According to PBEsol on HSE06 geometries, a substitutional carbon impurity at the oxygen site in monoclinic gallia (charge +3, spin 1/2, on the O site with 3 Ga at a mean 1.91 Å, about C1 symmetry, nucleus: Ga with 3 O at 1.81 to 1.86 Å and 1 C at 2.01 Å, 2.01 Å from the atom with the most spin) (remark: this charge is never the stable one; the isotropic part lacks core polarization) has an isotropic ⁶⁹Ga hyperfine coupling a of 79.4 MHz and an axial ⁶⁹Ga hyperfine coupling b (A∥ = a + 2b) of 15.2 MHz.

At the HSE06 on r2SCAN+rVV10 geometries level, vacancy-compensated Gd-doped ZrO₂ in the antipolar Pbca structure, 6.25% Gd on cation sites, 1.56% V_O on O sites (epitaxially strained to the (111) plane of the polar phase at +2% biaxial strain, in its own lowest-energy orientation, single Zr₃₀Gd₂O₆₃ SQS) (remark: not checked against measurements; 4f levels left out) shows a highest filled level relative to the polar Pca21 film's (aligned at the anions) of -0.07 eV and a lowest empty level relative to the polar Pca21 film's (aligned at the anions) of -0.04 eV.

At the DD-r2SCAN level, a carbon–oxygen defect pair (Cᵢ–Oᵢ) in 4H-carborundum (most favourable atomic arrangement for each defect charge) (remark: not checked against measurements) shows a relaxation volume (charge +2, Fermi level at the valence band top) of 17.8 Å³, a relaxation volume (charge +2, Fermi level at the conduction band bottom) of 18.8 Å³, a slope of the formation energy with tensile biaxial strain in the (001) plane (charge +2, Fermi level at the valence band top) of -324 meV/%, a slope of the formation energy with tensile strain under uniaxial stress along [100] (charge +2, Fermi level at the valence band top, minimum over orientations) of -170 meV/% and a slope of the formation energy with tensile strain under uniaxial stress along [100] (charge +2, Fermi level at the valence band top, maximum over orientations) of -48 meV/%.

According to r2SCAN+rVV10, polar orthorhombic (Pca21) ZrO₂ with Y on 6.25% of the cation sites and compensating vacancies on 1.56% of the O sites ((111) film, -2% biaxial strain, one Zr₃₀Y₂O₆₃ SQS, lowest-barrier unconstrained switching path found, 32 f.u.) (remark: not checked against measurements) has a switching barrier of 23.6 meV per formula unit.

According to ωB97M-V//r2SCAN+rVV10, the reaction Y* + 3 HCl(g) + CO(g) → Y vacancy holding 3 H + YCl3(CO)(g) at a top Y atom (originally bonded to 5 O) on bare bixbyite Y2O3(111) (1.94 nm² cell) (remark: not checked against measurements) has an overall reaction energy per atom removed of -0.64 eV.

According to HSE06 on r2SCAN geometries, a Ga atom (neighbours O at 1.75, 1.78 and 1.82 Å; nearest metal Ga at 3.01 Å; 2.43 Å from the defect) at an O vacancy (charge +2; the missing O was bonded to 2 Ga and 2 Zn; nearest metals Ga at 2.2 Å, Ga at 2.4 Å, Zn at 2.5 Å, Zn at 2.7 Å and Ga at 3.0 Å) in amorphous Ga-Zn oxide (Ga:Zn = 5:1) (remark: such values missed their lab check; a learned potential made the glass; includes a lasting rearrangement of the glass) has a quadrupole coupling C_Q of ⁷¹Ga of 61.6 MHz and a field-gradient asymmetry η of 0.51.

At the harmonic transition-state theory on RPBE//rev-vdW-DF2 level, the surface reaction SiH₂I* → SiHI* + H* on the Ni-terminated δ-Ni₂Si(100) surface (axes b < a < c) (remark: a pose with a barely broken bond is lower) shows a log10 of the forward rate constant in s⁻¹ (200 °C) of 8.5, a log10 of the forward rate constant in s⁻¹ (300 °C) of 9.4 and a log10 of the forward rate constant in s⁻¹ (400 °C) of 10.0.

At the HSE06 + Boltzmann transport with a constant mean free path level, orthorhombic NbNiGe (Pnma, no. 62) (at the r2SCAN equilibrium geometry, lattice constants ordered b < a < c) (remark: the same calculation in r2SCAN missed its lab check; so anisotropic that a polycrystal's value can lie far from the mean) shows an ordinary weak-field Hall coefficient at 295 K (negative if electron-like) (field along a) of -1.86 ×10⁻¹⁰ m³/C, an ordinary weak-field Hall coefficient at 295 K (negative if electron-like) (field along b) of 3.31 ×10⁻¹⁰ m³/C, an ordinary weak-field Hall coefficient at 295 K (negative if electron-like) (field along c) of -0.159 ×10⁻¹⁰ m³/C and an ordinary weak-field Hall coefficient at 295 K (negative if electron-like) (averaged over directions) of 0.430 ×10⁻¹⁰ m³/C.

At the HSE06 hybrid DFT level, interstitial gallium (Gaᵢ) diffusion in low quartz (silicon dioxide) (path: the lowest for long-range travel along one line, charge +1) (remark: not checked against measurements) shows a migration barrier of 0.04 eV, a migration volume (positive if pressure raises the barrier) of 0.2 Å³, a slope of the migration barrier with tensile biaxial strain in the (001) plane of -3 meV/%, a slope of the migration barrier with tensile strain under uniaxial stress along [100] (minimum over orientations) of -34 meV/% and a slope of the migration barrier with tensile strain under uniaxial stress along [100] (maximum over orientations) of 22 meV/%.

According to r2SCAN meta-GGA, an O atom (bonded to 2 Ga and 1 Zn; 2.72 Å from the defect) at interstitial H (charge -1; as a hydroxyl; nearest metals Zn at 2.4 Å, Zn at 2.5 Å, Ga at 2.5 Å, Ga at 2.8 Å and In at 3.2 Å) in non-crystalline In–Ga–Zn oxide with [In]:[Ga]:[Zn] = 1:1:4 (remark: such values missed their lab check; a learned potential made the glass; it may ionize in a larger cell; metals trap two of the electrons, and in HSE06 such forms are almost never as stable as charge +1; includes a lasting rearrangement of the glass) has a quadrupole coupling C_Q of ¹⁷O of 5.65 MHz and a field-gradient asymmetry η of 0.21.

According to HSE06 hybrid DFT, a substitutional tungsten impurity at the cerium site in ceria (cerium(IV) oxide) (Fm-3m, no. 225) (remark: spin-orbit coupling matters here, and is left out; less sure for a partly filled d or f shell; r2SCAN misplaces the host's 4f levels; the host's gap may be too narrow) has a transition level above valence band (+2/+1) of 3.05 eV and a transition level below conduction band (+2/+1) of 0.58 eV.

At the r2SCAN-D4/SMD//B3LYP-D4 with 12 explicit outer waters level, the aqueous equilibrium [Mo(OH)4(H2O)2] + Cl⁻ + H⁺ ⇌ [MoCl(OH)3(H2O)2] + H2O (remark: not checked against measurements, and ωB97M-V/SMD's mean absolute error on binding constants is 1.8 log units) shows a log10 of the equilibrium constant at 25 °C of 1.7.

According to r2SCAN meta-GGA, a substitutional yttrium impurity at the gallium site in gallium(III) arsenide (charge 0, atom: Ga with 4 As at 2.43 to 2.46 Å, 4.1 Å from the defect) has a Bader charge of Ga (ground state) of 0.67 e and a change in the Bader charge of Ga (from the perfect crystal) of 0.00 e.

According to r2SCAN+rVV10, a free-standing (01-11) film of 6 cation layers cut from hexagonal (P-3m1) La2O3 (planes indexed in a 3.9 × 3.9 × 6.1 Å lattice, (2×1) surface mesh, loading of 3 H₂O/55 Å² on each face) (remark: not checked against measurements) has an effective coordination number in cation layer 1 (counted from the surface, mean of both faces) of 6.3, an effective coordination number in cation layer 2 (counted from the surface, mean of both faces) of 6.0 and an effective coordination number in cation layer 3 (counted from the surface, mean of both faces) of 5.9.

According to HSE06 hybrid DFT, a vacancy of Zr in ZrSiO4 (I41/amd) (charge +1, spin 1/2, about C1 symmetry, nucleus: Si with 4 O at 1.62 to 1.63 Å, 3.47 Å from the atom with the most spin) (remark: the state is in doubt) has a net spin on the atom (in its Voronoi cell) of 0.000 electrons.

At the r2SCAN+rVV10 level, one H2 molecule in a-SiO₂ (1 OH per 6 Si, Si₃₆O₇₅H₆ supercell) (static geometry at the minimum-energy site of one simulation cell, centre 3.14 Å from the closest atom of the guest-free glass, closest contact H···O = 2.93 Å) (remark: the glass is a bond-switching model) shows a harmonic wavenumber of the guest with the glass held still (highest mode) of 4350 cm-1, a harmonic wavenumber of the guest with the glass held still (2nd highest mode) of 220 cm-1, a harmonic wavenumber of the guest with the glass held still (3rd highest mode) of 180 cm-1 and a harmonic wavenumber of the guest with the glass held still (4th highest mode) of 160 cm-1.